{"formula": "Ta3Nb2VC6", "sg": "P3m1", "case": "Ti_Ta center (site 2 of 3), 1 out of 12", "xc": "r2SCAN", "remark": "doubtful: the cells may differ in a second way, such as a distortion that only some of them made, so their differences needn't come from the stated change", "ΔE_sub [eV]": -1.00}
{"formula": "Ti2Se3(10-11)", "sg": "R-3c", "case": "10.3-Å-thick slab", "xc": "LDA", "remark": "doubtful: it includes the strain energy of another functional's geometry", "surface formation energy [J m-2]": 1.04}
{"formula": "ZrTi3PdAu", "sg": "I4/mmm", "xc": "HSE06", "remark": "doubtful: it relaxed to a cell whose proportions differ from the given one's by over 8%", "formation energy [eV/atom]": -0.42}
{"formula": "Cd2Hg4Se3Te3", "sg": "Cm", "case": "neutral Te vacancy (next to 1 Cd and 3 Hg), 36-atom cell", "xc": "r2SCAN", "avg. 1NN radial relaxation around the defect (+ outward, − inward) [Å]": -0.144, "maximum host-atom displacement [Å]": 1.429}
{"formula": "Nb2C", "sg": "P-3m1", "case": "Zr substituting for Nb, 1 in 18", "xc": "r2SCAN", "ΔE_sub [eV]": -0.02}
{"formula": "ordered Cd0.2Zn0.8S0.6Se0.4(100)", "sg": "I-4m2", "case": "5.9-Å-thick slab", "xc": "PBEsol", "surface formation energy [J m-2]": 0.47}
{"formula": "In3Al3P4As2", "sg": "P3m1", "case": "neutral V_In center (site 1 of 3), supercell size: 36 atoms", "xc": "LDA", "remark": "doubtful", "net μ_spin per cell [μB]": 0.001, "largest atomic spin magnetic moment [μB]": 0.000}
{"formula": "Sc3AsTe", "sg": "P21/m", "xc": "HSE06", "calculated electronic band gap [eV]": 0.00}
{"formula": "P2S3", "sg": "Pmn21", "xc": "r2SCAN+D3(BJ)", "harmonic average of the effective mass of holes over crystal directions [m_e]": 1.723}
{"formula": "SrCu2Si2(100)", "sg": "I4/mmm", "case": "4.1-Å-thick slab", "xc": "SOGGA", "remark": "doubtful: it includes the strain energy of another functional's geometry", "surface formation energy [J m-2]": 1.25}
{"formula": "Zr2Co2Al(100)", "sg": "Immm", "case": "8.0-Å-thick slab", "xc": "SevenNet-l3i5 (machine-learned potential)", "surface formation energy [J m-2]": 1.58}
{"formula": "LaAg2Zn", "case": "(11-20) film, about 11 Å thick (on the ordered crystal's own axes)", "xc": "PBEsol", "cell parameter a [Å]": 5.490, "b-axis length [Å]": 7.145, "nearest-neighbor distance averaged over all atoms [Å]": 2.796, "distance between the outermost atomic planes [Å]": 9.116}
{"formula": "KAuBr3(100)", "sg": "C2/m", "case": "21.5-Å-thick slab", "xc": "vdW-DF3-opt2", "ionization energy [eV]": 5.79}
{"formula": "CoGaGe", "sg": "Pnma", "case": "Al_Co center, 1 out of 8", "xc": "HISS", "electronic density of states near the Fermi level (within about 0.4 eV) [states/eV per atom]": 0.314}
{"formula": "VHfTaC3", "sg": "I4mm", "xc": "SevenNet-l3i5 (machine-learned potential)", "minimum optical phonon frequency ω_min at the Γ point (imaginary modes negative) [cm⁻¹]": 104.8}
{"formula": "CaRu2Ga3", "sg": "Cmcm", "xc": "PET-OMAD-S (machine-learned potential)", "volume [Å³/atom]": 17.7}
{"formula": "CaScCu2Ge2", "sg": "P-3m1", "xc": "PBEsol", "volume [Å³/atom]": 17.7}
{"formula": "Sc3VO6", "sg": "R3", "xc": "PET-OMat-S (machine-learned potential)", "Hill-averaged shear modulus GH [GPa]": 72.70, "polycrystalline Young's modulus (Hill) [GPa]": 191.8, "maximum phonon frequency at Γ (simulation cell) [cm⁻¹]": 627.9, "energy of mixing ΔE_mix (reference states: V2O3 and Sc2O3, both in space group R-3c) [meV atom⁻¹]": 8.776, "ν_VRH": 0.319, "longitudinal acoustic velocity (polycrystalline average) [km/s]": 8.242}
{"formula": "Al2NP", "sg": "P-4m2", "xc": "PBEsol", "remark": "doubtful: the average over energy may be far from the value at the Fermi level itself, and can even change the other way", "electronic density of states near the Fermi level (within about 0.4 eV) [states/eV per atom]": 0.156}
{"formula": "GeSb3Se6", "sg": "P1", "case": "Cl_Se center (next to 1 Ge and 1 Sb), 1 out of 18", "xc": "r2SCAN+D3(BJ)", "remark": "doubtful: it includes the strain energy of another functional's geometry", "ΔE_sub [eV]": -0.67}
{"formula": "SnTe2", "sg": "Pa-3", "case": "Se_Te center, 1 out of 16", "xc": "r2SCAN", "cell parameter a [Å]": 7.545, "average nearest-neighbor distance at the 4-coordinate dopant site [Å]": 3.007, "volume change per atom [%]": -2.810}
{"formula": "Ag2CuSbTe4", "sg": "I-42m", "xc": "PBEsol", "electronic density of states near the Fermi level (within about 0.4 eV) [states/eV per atom]": 0.467}
{"formula": "VCo3", "sg": "Pm-3m", "case": "Re substituting for V, 1 in 8", "xc": "r2SCAN", "cell parameter a [Å]": 3.484, "average nearest-neighbor distance at the 12-coordinate dopant site [Å]": 2.470, "volume change per atom [%]": 0.716}
{"formula": "Cu4ZrS4(001)", "sg": "I-42m", "case": "10.7-Å-thick slab", "xc": "MS0", "calculated electronic band gap [eV]": 1.36}
{"formula": "IrIn2O6", "sg": "Pnnm", "xc": "PBEsol", "minimum optical phonon frequency ω_min at the Γ point (imaginary modes negative) [cm⁻¹]": 64.53}
{"formula": "ordered Hf0.5Zr0.5As0.5P0.5", "sg": "P-3m1", "xc": "PBEsol", "volume [Å³/atom]": 18.6}
{"formula": "RbSiH3", "sg": "P21/m", "case": "(010) surface, 13.4 Å film", "xc": "HSE06", "calculated lowest direct band-gap energy E_dir [eV]": 3.157}
{"formula": "alpha2-Ti3Al(10-10)", "case": "4.9-Å-thick slab", "xc": "rVV10", "E_vac − EF [eV]": 3.81}
{"formula": "NbS2H", "case": "Te_S center in a sheet, 1 out of 18", "xc": "HSE06", "calculated largest spacing between adjacent energy levels near the Fermi level [eV]": 3.025, "calculated ε(lowest unoccupied) − ε(highest occupied) [eV]": 3.025}
{"formula": "MnCoTe2", "sg": "P-4m2", "case": "ultrathin sheet, 3-layer", "xc": "PBEsol+DMFT", "highest long-lived on-site d-electron moment in the paramagnetic (PM) phase [μB]": 3.124, "largest instantaneous d-electron local moment [μB]": 3.390}
{"formula": "Sc6Zn5Sn", "case": "(010)-oriented film, around 7 Å thick, {110} surface in the parent cubic setting", "xc": "r2SCAN", "E_vac − EF [eV]": 3.86}
{"formula": "Ru2Al3(101)", "sg": "I4/mmm", "case": "9.0-Å-thick slab", "xc": "mTASK", "electronic density of states near the Fermi level (within about 0.2 eV) [states/eV per atom]": 0.291}